Al on Si's site next to interstitial Na in alpha-quartz SiO2 (P3221) (charge -1, spin 1/2, about C1 symmetry, nucleus: Na with 6 O at 2.19 to 2.43 Å, part of the defect, 2.7 Å from the atom with the most spin) was studied in HSE (remark: this charge is never the stable one), where its sodium-23 electric quadrupole coupling constant eQV_zz/h equals -4.09 MHz, its ηQ equals 0.65, its net spin within the atom's Voronoi cell equals 0.003 electrons and its s-projected spin magnetization within the atom's PAW sphere equals 0.001 electrons. The Na_Zn-Cu_Zn associate in ZnO (charge 0, spin 1, about Cs symmetry, nucleus: Na with 4 O at 2.17 to 2.25 Å, part of the defect, 3.17 Å from the atom with the most spin) was studied in DD-PBE0 on HSE06 geometries, where its sodium-23 electric quadrupole coupling constant eQV_zz/h equals 1.67 MHz and its net spin within the atom's Voronoi cell equals 0.002 electrons. The Na_Mg-Na_Mg associate in MgO (charge -1, spin 1/2, about C2v symmetry, nucleus: Na with 6 O at 2.21 to 2.30 Å, part of the defect, 2.3 Å from the atom with the most spin, mean of 2 alike) was studied in r2SCAN on HSE06 geometries (remark: HSE06, which gave the structure, may spread the hole too far), where its sodium-23 electric quadrupole coupling constant eQV_zz/h equals 2.30 MHz and its net spin within the atom's Voronoi cell equals 0.002 electrons.